Computed values

NbOI2-type NbOCl2 monolayer, at +4% biaxial strain, in a form with the cell's two metals shifted opposite ways, on the polar form's lattice; DFT-LDA (remark: not checked against measurements); energy relative to the polar phase 12.21 meV per 8-atom cell
NbOI2-type NbOBr2 monolayer, in a form with the cell's two metals shifted opposite ways, on its own relaxed lattice; r2SCAN meta-GGA (remark: not checked against measurements); energy relative to the polar phase 4.72 meV per 8-atom cell